First-principles data

A Sn dopant on a Ge site (Sn_Ge) in hexagonal Hf₂GeSb [P6₃/mmc, No. 194] (1 in 8) was studied in r²SCAN, where its a-axis length equals 3.958 Å, its lattice parameter c equals 13.16 Å, its mean dopant–neighbour distance over the 6 closest atoms equals 2.822 Å and its ΔV/V (per-atom volumes) equals 1.404 %. A La dopant on an Y site (La_Y) in perovskite YGaO₃ [Pnma, No. 62] (1 in 8) was studied in HSE, where its a-axis length equals 5.531 Å, its lattice parameter b equals 7.573 Å, its lattice parameter c equals 5.284 Å, its mean dopant–neighbour distance over the 8 closest atoms equals 2.518 Å and its ΔV/V (per-atom volumes) equals 1.143 %. Within r²SCAN, a Pd dopant on a Ni site (Pd_Ni) in tetragonal FeNiZn₂ [P4/mmm, No. 123] (1 in 8) is found to have an a-axis length of 2.625 Å, a lattice parameter c of 7.133 Å, a mean dopant–neighbour distance over the 12 closest atoms of 2.594 Å and a ΔV/V (per-atom volumes) of 1.413 %. Within r²SCAN, a Ba dopant on a Sr site (Ba_Sr) (12-fold site) in tetragonal Sr₅Bi₂O₂ [P4/mmm, No. 123] (1 in 20) is found to have an a-axis length of 5.106 Å, a lattice parameter c of 10.10 Å, a mean dopant–neighbour distance over the 2 closest atoms of 2.679 Å and a ΔV/V (per-atom volumes) of 1.019 %. CdGePAs [Cc] was studied in HSE, where its a-axis length equals 8.307 Å, its lattice parameter b equals 8.306 Å, its lattice parameter c equals 6.874 Å, its density equals 5.066 g/cm3, its average nearest-neighbor distance equals 2.420 Å and its avg. distance from Ge to its 4 NNs equals 2.389 Å. Within rVV10, triclinic Hf₂ZrSn₂Se₁₀ [P1̄, No. 2] is found to have an a-axis length of 3.837 Å, a lattice parameter b of 7.310 Å and a lattice parameter c of 14.80 Å. Hf substituting for Zr in ZrCuGe [Pnma] (1 in 8) was studied in r²SCAN, where its a-axis length equals 6.550 Å, its lattice parameter b equals 3.989 Å, its lattice parameter c equals 7.377 Å, its mean dopant–neighbour distance over the 16 closest atoms equals 3.061 Å and its ΔV/V (per-atom volumes) equals -0.321 %. monoclinic LiTl₂SbCl₆ [C2/m, No. 12] was studied in HSE, where its a-axis length equals 12.66 Å, its lattice parameter b equals 7.331 Å and its lattice parameter c equals 7.407 Å.